Formula, Space group, System, Functional, Remark, Result, measured
B4 Co1 Fe3, "Pm, monoclinic", -1.2% (010) biaxial strain, DFT-PBE, -, electronic density of states near the Fermi level (within about 0.2 eV) 0.707 states/eV per atom; spin polarization around the Fermi energy -73.77 %; largest local magnetic moment (spin contribution) 1.235 μ_B; E(ε) − E(0) 2.971 meV per atom; mean in-plane stress (negative in compression) -4.949 GPa, -
gallium(II) sulfide, "P6₃/mmc, hexagonal", initial structure: NiAs type, MS2, -, electronic density of states near the Fermi level (within about 0.2 eV) 0.289 states/eV per atom; ⟨v_F⟩ 7.770 10⁵ m/s, -
Au2 La1, "P6/mmm, hexagonal", -, DFT-PBEsol, -, electronic density of states near the Fermi level (within about 0.2 eV) 0.811 states/eV per atom; ⟨v_F⟩ 4.621 10⁵ m/s, -
awaruite (FeNi₃), -, -, DFT-PBEsol, -, electronic density of states near the Fermi level (within about 0.2 eV) 0.757 states/eV per atom; spin polarization around the Fermi energy -58.88 %; largest local magnetic moment (spin contribution) 2.828 μ_B, "ordered moment = 2.97 μB (Cu3Au type, for Fe, ordered, neutron diffraction)"
Mo1 Se4 Ta1, "P6̄m2, hexagonal", uniaxially strained by +1.6% along [112̄0], DFT (LDA), -, electronic density of states near the Fermi level (within about 0.2 eV) 0.439 states/eV per atom, -
Fe2Co4InAl, R-3m, +2.4% biaxial strain in the (0001) plane, r2SCAN+rVV10, doubtful, electronic density of states near the Fermi level (within about 0.2 eV) 0.447 states/eV per atom; spin polarization around the Fermi energy -22.20 %, -
TaRe, Cmmm, -, PBE+SOC, -, electronic density of states near the Fermi level (within about 0.2 eV) 0.497 states/eV per atom; ⟨v_F⟩ 6.224 10⁵ m/s, -
Mo1 N2 W1, "Imm2, orthorhombic", -, AM05, -, electronic density of states near the Fermi level (within about 0.2 eV) 0.436 states/eV per atom, -
Zr4CdAlC2, P-6m2, +1.5% biaxial strain in the (0001) plane, DFT-r2SCAN, -, electronic density of states near the Fermi level (within about 0.2 eV) 0.518 states/eV per atom, -
LaPd2Ge2, I4/mmm, at 8 GPa, DFT (LDA), -, electronic density of states near the Fermi level (within about 0.2 eV) 0.530 states/eV per atom, -
Hf3Cu4Ge2, P-62m, -, WC, -, electronic density of states near the Fermi level (within about 0.2 eV) 0.324 states/eV per atom, -
Ge2 Pt6 Si1, "P6̄, hexagonal", -0.8% (112̄0) biaxial strain, DFT-PBEsol, -, electronic density of states near the Fermi level (within about 0.2 eV) 0.197 states/eV per atom; E(ε) − E(0) 0.678 meV per atom; mean in-plane stress (negative in compression) -0.970 GPa, -
Cd1 Zn9, "Amm2, orthorhombic", -, MS2, "doubtful: the k-mesh, or the interpolation on it, may be too coarse", electronic density of states near the Fermi level (within about 0.2 eV) 0.240 states/eV per atom, -
As2 Cu2 Sr1, "P3̄m1, trigonal", -, rSCAN, -, electronic density of states near the Fermi level (within about 0.2 eV) 0.666 states/eV per atom, -
4H-gold, "P6₃/mmc, hexagonal", -, rev-vdW-DF2, -, electronic density of states near the Fermi level (within about 0.2 eV) 0.290 states/eV per atom, -
Al2 Au2 Pr1, "P4/nmm, tetragonal", -, DFT (LDA), doubtful, electronic density of states near the Fermi level (within about 0.2 eV) 2.983 states/eV per atom; spin polarization around the Fermi energy 81.06 %, -
Co3 Ni2 Pd2, "R3m, rhombohedral", +1.6% (0001) biaxial strain, rVV10, -, electronic density of states near the Fermi level (within about 0.2 eV) 1.369 states/eV per atom; spin polarization around the Fermi energy -74.34 %; largest local magnetic moment (spin contribution) 1.809 μ_B, -
As1 B2 Ga1 N4, "Pm, monoclinic", -, SCAN, -, electronic density of states near the Fermi level (within about 0.2 eV) 0.025 states/eV per atom, -
InAuO, P4/mmm, -, rSCAN, -, electronic density of states near the Fermi level (within about 0.2 eV) 0.272 states/eV per atom; ⟨v_F⟩ 5.529 10⁵ m/s, -
NbTi3Si4, Pmmm, -, DFT-r2SCAN, -, electronic density of states near the Fermi level (within about 0.2 eV) 0.543 states/eV per atom, -
La3Si2, P4/mbm, -0.8% biaxial strain in the (001) plane, DFT-r2SCAN, -, electronic density of states near the Fermi level (within about 0.2 eV) 1.001 states/eV per atom; E(ε) − E(0) 1.547 meV per atom; mean in-plane stress (negative in compression) -1.060 GPa, -
Hf1 S2 Se2 Ti1, -, "atomically thin sheet, +0.5% in-plane biaxial strain", DFT-PBEsol, doubtful, electronic density of states near the Fermi level (within about 0.2 eV) 0.115 states/eV per atom, -
C1 Hf2 N3 Si1 Ti3, "Imm2, orthorhombic", under 6 GPa pressure, DFT-PBE, -, electronic density of states near the Fermi level (within about 0.2 eV) 0.403 states/eV per atom, -
Cr1 Se3, "Ama2, orthorhombic", -, PBE+D3(BJ), doubtful, electronic density of states near the Fermi level (within about 0.2 eV) 0.428 states/eV per atom, -
beta-CoGa, -, -, DFT-PBE, -, electronic density of states near the Fermi level (within about 0.2 eV) 0.622 states/eV per atom; ⟨v_F⟩ 2.599 10⁵ m/s; largest local magnetic moment (spin contribution) 0.094 μ_B, -
H4 Li4 Ti1, "I4/m, tetragonal", -, DFT (LDA), -, electronic density of states near the Fermi level (within about 0.2 eV) 0.420 states/eV per atom; spin polarization around the Fermi energy 20.74 %; largest local magnetic moment (spin contribution) 1.260 μ_B, -
Cu1 K1 Mo1 N2, "P4̄m2, tetragonal", -, DFT-PBEsol, doubtful, electronic density of states near the Fermi level (within about 0.2 eV) 0.570 states/eV per atom, -
C15 ZrMo₂, -, +0.8% (001) biaxial strain, DFT-PBEsol, -, electronic density of states near the Fermi level (within about 0.2 eV) 0.551 states/eV per atom; E(ε) − E(0) 1.776 meV per atom; mean in-plane stress (negative in compression) 1.914 GPa, -
Hg1 Li3, "Fm3̄m, cubic", -, revPBE, -, electronic density of states near the Fermi level (within about 0.2 eV) 0.410 states/eV per atom; ⟨v_F⟩ 8.003 10⁵ m/s, -
TiSeTe, -, sheet, DFT-r2SCAN, -, electronic density of states near the Fermi level (within about 0.2 eV) 0.315 states/eV per atom, -
FeNi2Ge, P4/mmm, -, DFT-r2SCAN, not the ground state, electronic density of states near the Fermi level (within about 0.2 eV) 0.602 states/eV per atom; ⟨v_F⟩ 4.029 10⁵ m/s; spin polarization around the Fermi energy -11.93 %; largest local magnetic moment (spin contribution) 2.749 μ_B, -
Cu1 Pt1, "P6̄m2, hexagonal", -, DFT-PBEsol, -, electronic density of states near the Fermi level (within about 0.2 eV) 0.413 states/eV per atom; ⟨v_F⟩ 7.523 10⁵ m/s, -